{"formula": "AgAlTe2", "sg": "P-4m2, no. 115", "xc": "PET-OMat-S+D3(BJ) (machine-learned potential)", "compression modulus [GPa]": 49}